Relaxed structures from a DFT study of SiHI2 adsorbed on Si-terminated tetragonal WSi2(112) precovered with 14.5 Si per nm²

They can include metastable forms and reference structures, such as a clean host or a free molecule. Learned potentials proposed many of the starting structures, and made any amorphous part.

A slab (HI2Si79W24), relaxed in rev-vdW-DF2 with the first 48 atoms held:
106
Lattice="12.8777 0 0 -3.2607 9.6582 0 0 0 27.5" pbc="T T F"
Si 3.079 3.092 6
Si 9.518 3.092 6
Si -0.154 6.311 6
Si 6.285 6.311 6
Si 3.051 9.531 6
Si 9.49 9.531 6
Si 5.51 2.3 6.67
Si 11.949 2.3 6.67
Si 2.276 5.519 6.67
Si 8.715 5.519 6.67
Si -0.957 8.739 6.67
Si 5.482 8.739 6.67
W 1.479 1.485 7.322
W 7.918 1.485 7.322
W 4.685 4.705 7.322
W 11.124 4.705 7.322
W 1.451 7.924 7.322
W 7.89 7.924 7.322
Si 3.887 0.671 7.973
Si 10.326 0.671 7.973
Si 0.654 3.89 7.973
Si 7.093 3.89 7.973
Si 3.86 7.109 7.973
Si 10.299 7.109 7.973
Si 3.085 3.098 8.643
Si 9.524 3.098 8.643
Si -0.148 6.317 8.643
Si 6.29 6.317 8.643
Si 3.057 9.537 8.643
Si 9.496 9.537 8.643
W 5.493 2.283 9.294
W 11.932 2.283 9.294
W 2.26 5.503 9.294
W 8.699 5.503 9.294
W -0.973 8.722 9.294
W 5.465 8.722 9.294
Si 1.462 1.468 9.946
Si 7.901 1.468 9.946
Si 4.668 4.688 9.946
Si 11.107 4.688 9.946
Si 1.435 7.907 9.946
Si 7.874 7.907 9.946
Si 3.893 0.676 10.616
Si 10.332 0.676 10.616
Si 0.66 3.896 10.616
Si 7.099 3.896 10.616
Si 3.866 7.115 10.616
Si 10.304 7.115 10.616
W 3.084 3.091 11.336
W 9.512 3.094 11.275
W -0.169 6.315 11.293
W 6.292 6.313 11.324
W 3.052 9.514 11.285
W 9.493 9.541 11.291
Si 5.508 2.261 11.882
Si 11.886 2.341 11.864
Si 2.258 5.49 11.937
Si 8.708 5.51 11.902
Si -1.01 8.709 11.925
Si 5.475 8.719 11.901
Si 1.547 1.426 12.562
Si 4.67 4.687 12.639
Si 7.937 7.984 12.561
Si 7.923 1.459 12.665
Si 11.094 4.712 12.683
Si 1.435 7.926 12.669
W 3.922 0.677 13.239
W 10.34 0.678 13.249
W 0.628 3.925 13.235
W 7.115 3.861 13.179
W 3.848 7.117 13.264
W 10.287 7.11 13.328
Si 9.539 3.112 13.861
Si 6.282 6.191 13.922
Si -0.214 6.352 13.851
Si 3.048 9.535 13.893
Si 2.941 2.962 14.001
Si -0.268 1.599 14.09
Si 5.428 2.487 14.466
Si 8.667 5.455 14.499
Si 5.412 8.94 14.472
Si 2.015 5.866 14.556
Si -1.042 8.911 14.557
Si 8.578 8.555 14.888
Si -0.598 4.052 15.555
Si 4.656 6.093 15.672
Si 4.614 0.389 15.805
Si 9.441 1.435 15.78
Si 7.628 3.22 15.784
Si 10.749 5.977 15.812
Si 3.847 3.869 16.072
Si 7.038 7.118 16.127
Si 3.26 8.084 16.06
Si 0.187 0.504 16.166
Si 1.577 4.569 16.592
Si 11.476 2.177 16.771
Si -0.654 7.56 16.816
Si 5.552 2.362 16.937
Si 8.546 5.31 16.912
Si 5.417 8.913 16.877
Si 2.385 0.173 16.994
Si 1.554 6.819 17.135
Si 11.238 2.652 19.058
I -1.038 5.026 19.55
I 8.881 2.241 19.701
H 12.082 1.844 19.988

A slab (HI2Si79W24), relaxed in rev-vdW-DF2 with the first 48 atoms held:
106
Lattice="12.8777 0 0 -3.2607 9.6582 0 0 0 27.5" pbc="T T F"
Si 3.079 3.092 6
Si 9.518 3.092 6
Si -0.154 6.311 6
Si 6.285 6.311 6
Si 3.051 9.531 6
Si 9.49 9.531 6
Si 5.51 2.3 6.67
Si 11.949 2.3 6.67
Si 2.276 5.519 6.67
Si 8.715 5.519 6.67
Si -0.957 8.739 6.67
Si 5.482 8.739 6.67
W 1.479 1.485 7.322
W 7.918 1.485 7.322
W 4.685 4.705 7.322
W 11.124 4.705 7.322
W 1.451 7.924 7.322
W 7.89 7.924 7.322
Si 3.887 0.671 7.973
Si 10.326 0.671 7.973
Si 0.654 3.89 7.973
Si 7.093 3.89 7.973
Si 3.86 7.109 7.973
Si 10.299 7.109 7.973
Si 3.085 3.098 8.643
Si 9.524 3.098 8.643
Si -0.148 6.317 8.643
Si 6.29 6.317 8.643
Si 3.057 9.537 8.643
Si 9.496 9.537 8.643
W 5.493 2.283 9.294
W 11.932 2.283 9.294
W 2.26 5.503 9.294
W 8.699 5.503 9.294
W -0.973 8.722 9.294
W 5.465 8.722 9.294
Si 1.462 1.468 9.946
Si 7.901 1.468 9.946
Si 4.668 4.688 9.946
Si 11.107 4.688 9.946
Si 1.435 7.907 9.946
Si 7.874 7.907 9.946
Si 3.893 0.676 10.616
Si 10.332 0.676 10.616
Si 0.66 3.896 10.616
Si 7.099 3.896 10.616
Si 3.866 7.115 10.616
Si 10.304 7.115 10.616
W 9.486 9.535 11.239
W 3.087 3.091 11.331
W 9.516 3.085 11.261
W -0.16 6.323 11.288
W 6.283 6.316 11.333
W 3.041 9.516 11.306
Si 5.507 2.258 11.892
Si 11.923 2.284 11.911
Si 2.261 5.496 11.93
Si 8.713 5.505 11.887
Si -1.027 8.745 11.918
Si 5.467 8.712 11.919
Si 1.44 1.472 12.582
Si 4.692 4.711 12.632
Si 7.946 8.001 12.558
Si 7.924 1.46 12.674
Si 11.101 4.683 12.65
Si 1.429 7.932 12.672
W 10.354 0.703 13.231
W 0.647 3.914 13.22
W 7.137 3.868 13.189
W 3.864 0.701 13.266
W 3.843 7.116 13.316
W 10.309 7.1 13.257
Si 9.559 3.122 13.847
Si -0.224 6.275 13.824
Si 6.338 6.234 13.932
Si 3.003 9.507 13.935
Si 2.97 3.063 13.966
Si -0.517 1.835 14.445
Si 5.448 2.543 14.483
Si 8.705 5.508 14.483
Si -0.981 8.692 14.501
Si 5.368 9.07 14.489
Si 2.007 5.838 14.603
Si 8.797 8.736 14.777
Si 2.687 1.298 15.631
Si -0.535 4.08 15.637
Si 4.799 5.989 15.703
Si 9.664 1.46 15.792
Si 7.768 3.276 15.79
Si 10.82 6.03 15.818
Si 4.893 0.383 16.003
Si 7.194 7.242 16.047
Si 3.849 3.819 16.146
Si 3.484 7.91 16.079
Si 0.439 0.574 16.241
Si 1.597 4.565 16.739
Si -0.592 7.801 16.664
Si 5.69 2.46 16.947
Si 8.637 5.391 16.911
Si 5.55 8.955 16.89
Si 11.669 2.208 17.012
Si 1.557 6.84 17.002
Si -1.454 8.542 18.712
H 9.94 8.532 18.886
I 2.613 1.113 19.468
I -0.611 6.766 20.255

A slab (HI2Si79W24), relaxed in rev-vdW-DF2 with the first 48 atoms held:
106
Lattice="12.8777 0 0 -3.2607 9.6582 0 0 0 27.5" pbc="T T F"
Si 3.079 3.092 6
Si 9.518 3.092 6
Si -0.154 6.311 6
Si 6.285 6.311 6
Si 3.051 9.531 6
Si 9.49 9.531 6
Si 5.51 2.3 6.67
Si 11.949 2.3 6.67
Si 2.276 5.519 6.67
Si 8.715 5.519 6.67
Si -0.957 8.739 6.67
Si 5.482 8.739 6.67
W 1.479 1.485 7.322
W 7.918 1.485 7.322
W 4.685 4.705 7.322
W 11.124 4.705 7.322
W 1.451 7.924 7.322
W 7.89 7.924 7.322
Si 3.887 0.671 7.973
Si 10.326 0.671 7.973
Si 0.654 3.89 7.973
Si 7.093 3.89 7.973
Si 3.86 7.109 7.973
Si 10.299 7.109 7.973
Si 3.085 3.098 8.643
Si 9.524 3.098 8.643
Si -0.148 6.317 8.643
Si 6.29 6.317 8.643
Si 3.057 9.537 8.643
Si 9.496 9.537 8.643
W 5.493 2.283 9.294
W 11.932 2.283 9.294
W 2.26 5.503 9.294
W 8.699 5.503 9.294
W -0.973 8.722 9.294
W 5.465 8.722 9.294
Si 1.462 1.468 9.946
Si 7.901 1.468 9.946
Si 4.668 4.688 9.946
Si 11.107 4.688 9.946
Si 1.435 7.907 9.946
Si 7.874 7.907 9.946
Si 3.893 0.676 10.616
Si 10.332 0.676 10.616
Si 0.66 3.896 10.616
Si 7.099 3.896 10.616
Si 3.866 7.115 10.616
Si 10.304 7.115 10.616
W 9.49 9.528 11.231
W 3.079 3.095 11.328
W 9.513 3.083 11.262
W -0.157 6.326 11.287
W 6.281 6.321 11.337
W 3.045 9.514 11.314
Si 5.506 2.259 11.895
Si 11.922 2.278 11.892
Si 2.26 5.502 11.92
Si 8.715 5.507 11.889
Si -1.026 8.744 11.925
Si 5.47 8.712 11.92
Si 1.435 1.458 12.593
Si 4.69 4.712 12.632
Si 11.103 4.688 12.642
Si 7.966 7.997 12.576
Si 7.923 1.459 12.694
Si 1.431 7.935 12.688
W 10.379 0.703 13.238
W 0.641 3.898 13.184
W 7.135 3.874 13.187
W 3.87 0.713 13.266
W 3.839 7.115 13.342
W 10.325 7.101 13.269
Si 9.562 3.131 13.841
Si -0.19 6.257 13.835
Si 6.347 6.234 13.935
Si 2.977 3.111 13.978
Si 3.014 9.523 13.95
Si -0.573 1.953 14.427
Si 5.432 2.575 14.49
Si 8.726 5.503 14.481
Si -0.872 8.626 14.522
Si 5.4 9.054 14.486
Si 2.079 5.654 14.562
Si 8.84 8.768 14.811
Si 2.666 1.299 15.582
Si -0.41 4.175 15.679
Si 4.846 6.003 15.74
Si 9.643 1.481 15.797
Si 7.769 3.298 15.787
Si -2.014 6.063 15.814
Si 4.889 0.436 15.998
Si 7.208 7.246 16.049
Si 3.507 7.918 16.054
Si 3.828 3.86 16.209
Si 0.381 0.61 16.343
Si -0.542 7.802 16.733
Si 1.679 4.842 16.789
Si 11.649 2.283 16.948
Si 8.666 5.397 16.899
Si 5.561 8.957 16.89
Si 5.692 2.494 16.956
Si 1.661 7.116 17.342
Si -1.746 9.235 18.137
H 2.3 0.579 18.927
I 2.129 8.054 19.616
I 9.542 8.142 19.69
